compound, case, functional, remark, result
adlayer of Cp on Sc/Si-terminated ScSi(010) (axes c < a < b), lateral cell area: 1.6 nm², optB88-vdW//rev-vdW-DF2, "not checked against measurements; a forced packing, past saturation", "E_form per adsorbate (mean, 5.6 nm⁻², reference states CH4(g), H2(g)) 5.20 eV"
NH adsorbed on Al/Rh-terminated RhAl(110), lateral cell area: 1.01 nm², r²SCAN+rVV10//rev-vdW-DF2, not checked against measurements; the surface itself rearranges, "E_form per adsorbate (mean, 8.9 nm⁻², reference states NH3(g), H2(g)) -0.08 eV; E_form per adsorbate (mean, 9.9 nm⁻², reference states NH3(g), H2(g)) -0.03 eV; E_form per adsorbate (mean, 11.9 nm⁻², reference states NH3(g), H2(g)) 0.17 eV; E_form per adsorbate (mean, 12.9 nm⁻², reference states NH3(g), H2(g)) 0.32 eV"